DFT results

Crystal, Space group, Theory, Remark, Result
VFe3O6, Ibca, r2SCAN+U, the magnetic order is undecided, maximum local magnetic moment 3.95 μB; magnetisation μ_0M 0.00 T
Ti3Cu4O8, R-3m, r2SCAN, -, "average potential for lithium uptake down to 0.05 V 0.97 V; specific capacity for lithium down to 0.05 V 816 mAh/g; ΔV/V (Li half-cell, discharged to 0.05 V) 63 %"
CrBi2SbS6, P21/c, r2SCAN+rVV10, -, cell volume per atom 22.9 A^3/atom
ZnB4Sb3, P1, r2SCAN+rVV10, -, enthalpy of formation 0.05 eV per atom
GaFeN2, I-42d, r2SCAN, -, cell volume per atom 11.3 A^3/atom
Sr4Ca4Ti3Ge5O24, P1, HSE06, -, theoretical energy gap 4.40 eV
SrCo2NbN3, P4/nmm, r2SCAN, -, enthalpy of formation -0.53 eV per atom
Ba5CAs2, C2, r2SCAN, -, enthalpy of formation -0.84 eV per atom
(01-11)-oriented Gd3La13O23 surface, P3m1, r2SCAN, may be polar, γ_surf 0.77 J m⁻²
Ag2Pd5Hf13, P4/mmm, r2SCAN, the magnetic order is undecided, magnetic moment per atom 0.05 μB per atom
HfY3N4, Cmmm, r2SCAN, -, shear modulus 147 GPa; modulus of elasticity 353 GPa
OsScO4, P-421m, r2SCAN, -, "maximum local magnetic moment 1.16 μB; magnetisation μ_0M 0.00 T; lowest energy among non-FM spin configurations, referenced to FM -260 meV per magnetic atom"